transition-state theory on r²SCAN+rVV10 run on clean Cu(110), reaction Hf(NMe2)4 → Hf(NMe2)3* + NMe2* (Hf(NMe2)4 = tetrakis(dimethylamido)hafnium) at a full inhibitor layer of aniline (bound by aniline → C6H6N* + ½ H2; 3.7 per nm²), less one molecule per cell,, at a gas pressure of 10 Pa, in a 1.08 nm² simulation cell (remark: not checked against measurements; the product can fall back, so it assumes a further step that takes 1 s; with estimated vibrations) finished: lg(r_net / s⁻¹) per site, competing pathways excluded, T = 150 °C = -7.1, lg(r_net / s⁻¹) per site, competing pathways excluded, T = 250 °C = -8.7, lg(r_net / s⁻¹) per site, competing pathways excluded, T = 350 °C = -10.3
transition-state theory on optB88-vdW//r²SCAN+rVV10 run on clean Ru(0001), reaction Ru(tmm)(CO)3 → C7H5O3Ru* + H* (by C-H scission; Ru(tmm)(CO)3 = tricarbonyl(trimethylenemethane)ruthenium) at a full inhibitor layer of octylphosphonic acid (bound by OctPO3H2 → PC8H18O3* + ½ H2; 5.7 per nm²), less one molecule per cell,, at a gas pressure of 10 Pa, in a 1.57 nm² simulation cell (remark: not checked against measurements; from a constrained structure, not a true saddle; the final products' energy is unknown; the reference layer relaxed to a lower form; with estimated vibrations) finished: lg(r_net / s⁻¹) per site, competing pathways excluded, T = 150 °C = -37.0, lg(r_net / s⁻¹) per site, competing pathways excluded, T = 250 °C = -30.1, lg(r_net / s⁻¹) per site, competing pathways excluded, T = 350 °C = -25.5